First-principles data

With r2SCAN, we obtain for the (110) surface of AuSc3O6 (space group P-1) (ending in O over O and O) a Δz of surface O (positive away from the slab center) of 0.05 Å.
Calculations on a random mixed crystal of Ta₂V₀.₀₈₃Mg₀.₉₁₇O₆ (space group P4₂/mnm, No. 136) with r2SCAN+U yield a cell volume per atom of 11.4 A^3/atom.
Calculations on an interstitial hydrogen atom in MgCd₄S₅ (space group R3m, No. 160) with DD-RSH-CAM yield an E(-/+) - E_VBM of 2.49 eV and an E_CBM - E(-/+) of 0.57 eV.
With r2SCAN, we obtain for an isolated Si solute atom in cubic Laves phase LaAl₂ (remark: it replaces Al; with a chemical potential of -0.69 eV for the replaced atom) a ΔH_sol (elemental solute reference) of -0.59 eV.
Calculations on SrMn₂As₂ (001) (space group I4/mmm, No. 139) (terminated by half a plane of Sr over As) with r2SCAN (remark: The ionisation energy lies outside the usual range, so it may be wrong) yield an isotropic surface stress f (tensile positive) of -0.3 N/m.
Calculations on Ba₂MoO₅ (011̄) (space group P1, No. 1) (terminated by O (out of BaO) over O, MoO, Ba (out of BaO) and O, from the bulk band edges) with r2SCAN yield a CBM depth below vacuum of 2.64 eV.
Calculations on TbRh₂Si₂ (101) (space group I4/mmm, No. 139) (terminated by half a plane of Tb over Rh) with r2SCAN yield an E_vac − EF of 3.48 eV.
With r2SCAN, we obtain for FeAl₆ (110) (space group Cmcm, No. 63) (terminated by Al over 2 Al) a Δz of surface Al (positive away from the slab center) of -0.12 Å.
With r2SCAN, we obtain for SrAu₂Sn₂ (100) (space group P4/nmm, No. 129) (terminated by SrAu₂Sn₂ over SrAu₂Sn₂) a surface energy γ of 0.68 J m-2.
Calculations on the (001) surface of Sc2Te3 (space group Fddd) (ending in ScTe2 over Sc2Te2, from the bulk band edges) with r2SCAN+rVV10 yield an ionisation energy of 4.89 eV.
Calculations on a native titanium interstitial in TiGe₂O₆ (space group C2/c, No. 15) with r2SCAN with HSE06 band edges (remark: further charges may be stable) yield an unpaired-spin count for q = +4 of 0.00, an unpaired-spin count for q = +3 of 1 and an unpaired-spin count for q = +2 of 0.00.
With r2SCAN with HSE06 band edges, we obtain for a phosphorus vacancy defect in wurtzite GaP (space group P6₃mc, No. 186) (remark: further charges may be stable) a ZPL energy for electron capture by the +1 charge state of 1.10 eV, a Franck-Condon shift dFC for capture of an electron by a center of charge +1 of 0.33 eV, an avg. phonon energy (e⁻ capture at q = +1) of 19 meV, a HR factor S, lower limit (e⁻ capture, charge state +1) of 17.8, a classical NMP barrier (e⁻ capture, initial charge state +1) of 0.44 eV and a luminescence band maximum for radiative capture of an electron by the defect with charge +1 of 0.76 eV.
With r2SCAN+U, we obtain for the (10-14) surface of Ba2NiTeO6 (space group R-3m) (ending in half a plane of Ba over O, from the bulk band edges) an ionisation energy of 4.69 eV.
With r2SCAN, we obtain for alpha-Zr₅Si₄ (100) (terminated by Si over half a plane of Zr and Zr₂Si) an E_vac − EF of 3.96 eV.
With DD-RSH-CAM, we obtain for an oxygen vacancy defect in ZrMo₂O₈ (space group C2/m, No. 12) (Wyckoff site 4i, x = 0.16, y = 0, z = 0.28) (remark: further charges may be stable) a zero-phonon line for hole capture in charge state +1 of 4.24 eV, a relaxation energy E_rel (hole capture, initial charge +1) of 1.36 eV, an average phonon energy ⟨ħω⟩ for hole trapping at a defect of charge +1 of 93 meV, a lower bound on the Huang–Rhys factor S for hole capture in charge state +1 of 14.6, a classical barrier ΔEb for non-radiative hole capture in the +1 charge state of 1.53 eV and a vertical emission energy for radiative hole capture by the +1 state of 2.88 eV.
With r2SCAN with HSE06 band edges, we obtain for zirconium on the copper site in NaCuZrS₃ (space group Cmcm, No. 63) an unpaired-spin count for q = +3 of 0.00, an unpaired-spin count for q = +2 of 1 and an unpaired-spin count for q = +1 of 0.00.
Calculations on Ga₂TeS₂ (space group Cc, No. 9) with r2SCAN+rVV10 with HSE06 band edges yield an n-type doping limit (E_CBM − EF) of 0.27 eV.
With r2SCAN, we obtain for Hf₄CuSi₄ (010) (space group C2/m, No. 12) (terminated by Hf₄CuSi₄ over Hf₄CuSi₄) an E_vac − EF of 4.23 eV.
With r2SCAN, we obtain for Na₃AlS₃ (space group P2₁/c, No. 14) a minimum aluminum–sulfur bond distance d_min of 2.22 Å and a minimum sodium–sulfur bond distance d_min of 2.76 Å.
Calculations on a random mixed crystal of (Co₀.₇₅Rh₀.₂₅)₂MnGe (space group Fm3̄m, No. 225) with r2SCAN yield a mixing energy of 7.5 meV atom⁻¹, a solid-solution interaction parameter W of 0.080 eV per shared site, a total spin moment per atom of 1.26 μ_B/atom, a mass density of 9.15 g/cc and an excess volume over the linear Vegard interpolation between end members of 0.9 %.
Calculations on monazite-type LaVO₄ (011) (terminated by O over O and LaV, from the bulk band edges) with r2SCAN yield a CBM depth below vacuum of 3.57 eV.
Calculations on In₂Se₅ (space group C2/c, No. 15) with r2SCAN+rVV10 yield an E_exf per unit area of 20.7 meV/Å^2, an exfoliation energy of 94 meV atom⁻¹, an ionisation energy I of the free-standing layer of 5.58 eV and a monolayer electron affinity χ of 3.66 eV.
Calculations on Ba₄PtTi₂O₁₀ (010) (space group Cmce, No. 64) (terminated by BaO over Ti, from the bulk band edges) with HSE06 yield an ionisation energy of 4.11 eV.
With r2SCAN, we obtain for EuPt₂Si₂ (space group P4/nmm, No. 129) a cell volume per atom of 17.8 A^3/atom.